Calculated properties

Q: What does rev-vdW-DF2 give for neutral Alᵢ in Hf-Pd-Ni-Al compound HfPdNiAl (space group No. 164) (32-atom cell, from the pure elements) (remark: doubtful: it includes the strain energy of another functional's geometry)?
A: The defect formation energy is 0.37 eV.

Q: What does DFT (PBEsol) give for Mn_Ni in PdNi₂S₄ (palladium nickel sulfide) (space group No. 141) (1 in 8)?
A: The density of states within about 0.4 eV of the Fermi level is 0.539 states/eV per atom, the spin polarisation near the Fermi level is -8.41 %, the net spin moment of the cell is 1.823 μB and the largest spin moment on one atom is 2.051 μB.

Q: What does r2SCAN meta-GGA give for Sb substituting for Te (site 3 of 4) in Cd2ZnSeTe2 (space group P3m1) (1 in 16)?
A: The substitution energy is 1.52 eV.

Q: What does DFT (PBEsol) give for Sn_As in KAs₄O₆Br (space group No. 191) (1 in 12)?
A: The substitution energy is 0.56 eV.

Task: estimate the DFT (PBEsol) result for the V-W-Mo-Ru compound VWMoRu (space group No. 216).
Answer: elastic constant C44 115.0 GPa, Poisson's ratio (Hill average) 0.318, longitudinal speed of sound in a polycrystal 5.969 km/s, transverse speed of sound in a polycrystal 3.084 km/s and elastic Debye temperature 423.0 K

Q: What does HSE06 hybrid DFT give for a (110) film of NbRhAl2 (about 8 Å thick (on the ordered crystal's own axes))?
A: The density of states within about 0.2 eV of the Fermi level is 0.453 states/eV per atom.

Q: What does DFT (PBEsol) give for the (110) surface of Ti2MnIn (space group P4/mmm) (6.4 Å film)?
A: The density of states within about 0.2 eV of the Fermi level is 0.829 states/eV per atom.

Q: What does r2SCAN meta-GGA give for the (100) surface of WMnNi2 (space group I4/mmm) (5.3 Å film)?
A: The work function is 4.44 eV.

Q: What does HSE03 give for Li4Ba3Bi4 (space group C2/m)?
A: The density of states within about 0.4 eV of the Fermi level is 0.135 states/eV per atom.

Q: What does r2SCAN meta-GGA give for a (100) slab of Ti₂Se (titanium selenide) (space group No. 12) (20.6 Å film)?
A: The work function is 4.14 eV.

Q: What does rev-vdW-DF2 give for In₂SeS₄ (space group No. 12)?
A: The volume is 24.5 Å³ per atom.

Task: estimate the rVV10 result for a two-dimensional structure of Ag₂TcI₆ (silver technetium iodide) (space group No. 148) (2 layers).
Answer: cleavage energy 0.38 J/m²

Q: What does r²SCAN-L give for Mg_Bi in Ti-Bi compound Ti₃Bi (space group No. 223) (1 in 8)?
A: The density of states within about 0.4 eV of the Fermi level is 1.529 states/eV per atom.

Q: What does vdW-DF2 give for Zr_Ti in Ti-Ir-Pd-In compound Ti₃IrPdIn₃ (space group No. 174) (1 in 9)?
A: The density of states within about 0.4 eV of the Fermi level is 0.728 states/eV per atom.

Q: What does DFT-LDA give for a sheet of BiSeI (space group P21/m) (1 layer) (remark: doubtful: it includes the strain energy of another functional's geometry)?
A: The energy of formation is -0.50 eV per atom.

Task: estimate the rVV10 result for a two-dimensional structure of Ag₂CdP₂S₆ (space group No. 15) (2 layers).
Answer: cleavage energy 0.38 J/m²

Task: estimate the r2SCAN meta-GGA result for SrCo₂GeP (space group No. 107).
Answer: lattice constant a 3.773 Å and lattice constant c 12.04 Å

Q: What does HSE06 hybrid DFT give for a slab cut parallel to the (110) plane of Ta-Au-Ag compound TaAuAg (about 8 Å thick, with Mg for the outermost Ag)?
A: The calculated band gap is 0.00 eV.

Q: What does DFT (PBEsol) give for As_O (4-fold site) in fergusonite lutetium niobate (1 in 16)?
A: The net spin moment of the cell is 1 μB and the largest spin moment on one atom is 0.359 μB.

Task: estimate the r2SCAN meta-GGA result for a neutral Cr-on-Au antisite (site 2 of 3) in CrAu3 (space group I4/mmm) (32-atom cell).
Answer: density of states within about 0.4 eV of the Fermi level 0.304 states/eV per atom, spin polarisation near the Fermi level 0.79 %, net spin moment of the cell 4.492 μB and largest spin moment on one atom 3.975 μB

Q: What does DFT-LDA give for a (100) slab of YbCr₂Si₂ (ytterbium chromium silicide) (space group No. 139) (7.4 Å film) (remark: doubtful; 4f moments left out)?
A: The net moment is 0.12 μB per atom.

Q: What does r²SCAN+D3(BJ) give for Pd₄SeS₇ (space group No. 156)?
A: The energy of formation is -0.32 eV per atom.

Task: estimate the HSE06 hybrid DFT result for a (010) slab of Cr-Pd-Ni compound Cr₂Pd₆Ni (space group No. 69) (11.1 Å film) (remark: not the ground state).
Answer: net moment 0.87 μB per atom

Q: What does r2SCAN meta-GGA give for neutral v_Y (site 2 of 4) in Y-Co-In compound Y₈CoIn₃ (space group No. 186) (24-atom cell, from the pure elements)?
A: The defect formation energy is 2.29 eV.

Task: estimate the r2SCAN meta-GGA result for the Ti-Mo-Al compound TiMoAl₂ (space group No. 44).
Answer: energy of formation -0.30 eV per atom

Task: estimate the MACE-MPA-0 (machine-learned potential) result for the (10-10) surface of V4In2CN (space group P-3m1) (7.8 Å film).
Answer: surface energy 1.91 J/m²

Q: What does DFT (PBEsol) give for Ti5Cr2C2N5 (space group R3m)?
A: The density of states within about 0.4 eV of the Fermi level is 0.454 states/eV per atom, the spin polarisation near the Fermi level is 18.43 % and the largest spin moment on one atom is 1.933 μB.

Q: What does r²SCAN+D3(BJ) give for NbS2H (space group R3m)?
A: The energy of formation is -1.05 eV per atom.

Q: What does HSE06 hybrid DFT give for Cs₃RbGd₄Se₈ (cesium rubidium gadolinium selenide) (space group No. 166)?
A: The calculated band gap is 2.36 eV.

Task: estimate the r2SCAN meta-GGA result for Cs₂RuF₂IBr₃ (space group No. 42).
Answer: energy of formation -1.69 eV per atom

Task: estimate the GFN1-xTB (tight binding) result for Zr8Se3S (space group Imm2).
Answer: density of states within about 0.4 eV of the Fermi level 2.953 states/eV per atom

Task: estimate the r2SCAN meta-GGA result for neutral Mg_Si (4-fold site) in Ba₂MgAu₄Si₃ (barium magnesium gold silicide) (space group No. 115) (40-atom cell).
Answer: density of states within about 0.4 eV of the Fermi level 0.422 states/eV per atom